DFT results

[ωB97X-D3(BJ)] gas-phase oxidative addition Rh(C2H4)Cp + GeH4 → RhH(C2H4)(GeH3)Cp: Hirshfeld atomic charge q(Rh) in the product = 0.29 e
[ωB97X-D3(BJ)] the gas-phase insertion RhH(CO)4 + GeH2 → Rh(GeH3)(CO)4: Hirshfeld atomic charge q(Rh) in the product = 0.15 e, Hirshfeld atomic charge q(Ge) in the product = 0.12 e